Calculated properties

Ti2ZnN MAX phase, neutral V_Ti, Ti-rich by r2SCAN -> formation energy 3.4 eV
VCoSi (Pnma), neutral Co vacancy, Co-rich by r2SCAN -> formation energy 2.0 eV
BaAg2SnS4 (I222), neutral V_S, S-rich by r2SCAN -> formation energy 1.7 eV
LaAuIn (P-62m), neutral V_Au, 2d site at (1/3, 2/3, 0.5), Au-rich limit by r2SCAN -> formation energy 2.0 eV
AgCd2AlSe4 (I-42m), neutral Al vacancy, Al-rich by r²SCAN+rVV10 -> formation energy 5.0 eV
YSi3 (I4/mmm), neutral Y vacancy, site 4d at 0 0.5 0.25, Y-rich by r2SCAN -> formation energy 2.7 eV
La2ScMgO (P4/mmm), neutral V_Sc, Sc-rich by r2SCAN -> formation energy 1.5 eV
LaIrIn (P-62m), neutral V_La, La-rich by r2SCAN -> formation energy 3.8 eV